With r2SCAN+rVV10, we obtain for Zn/O co-doped Al0.67Sc0.33N (4.17% Zn on metal sites, 4.17% O on anion sites) constrained to the flat-layered hexagonal geometry (0 GPa, Al30Sc16Zn2N46O2 quasirandom supercell, single configuration) (remark: not checked against measurements) a lattice constant a of 3.427 Å and a lattice constant c of 4.313 Å. With DFT-LDA, we obtain for perovskite CaTiO3 with 1 Sc for Ti and 1 interstitial H in 8 formula units (lowest arrangement found, stress-free, space group P1, pseudocubic axes a ≤ b ≤ c) (remark: not checked against measurements) a lattice constant a of 3.765 Å, a lattice constant b of 3.790 Å, a lattice constant c of 3.826 Å, a volume per formula unit of 54.57 Å³, a mean bond angle at the anions that join octahedra of 151.2 degrees and a largest deviation of a cell angle from 90° of 1.4 degrees. With r2SCAN meta-GGA, we obtain for polar orthorhombic (Pca21) ZrO2 with Y on 6.25% of the cation sites and Cl on 3.12% of the anion sites (0 GPa, Zr30Y2O62Cl2 quasirandom supercell, single configuration) (remark: not checked against measurements) a lattice constant a of 5.330 Å, a lattice constant b of 5.125 Å and a lattice constant c of 5.140 Å. Calculations on rock salt ZnO with Se on 2.08% of the anion sites (σ = 0, Zn48O47Se supercell) with r2SCAN meta-GGA (remark: not checked against measurements) yield a lattice constant a of 4.295 Å.